First-principles data

Compound	System	Theory	Result
aqueous-phase [Co(NH3)5(H2O)]2+	octahedral, S = 3/2	B3LYP-D4/C-PCM with 12 explicit outer waters	average Co–N(NH₃) bond distance 2.185 Å; mean Co–O(H2O) bond length 2.242 Å; number of solute–H···OH₂ hydrogen bonds to the outer waters 7; number of H-bonds accepted from outer-shell waters 1
aqueous-phase [Co(NH3)4(OH)(H2O)]2+	singlet octahedral complex	B3LYP-D4/C-PCM with 12 explicit outer waters	average Co–N(NH₃) bond distance 1.963 Å; average Co–O distance to the hydroxo ligands 1.909 Å; mean Co–O(H2O) bond length 1.985 Å; number of solute–H···OH₂ hydrogen bonds to the outer waters 9; number of H-bonds accepted from outer-shell waters 2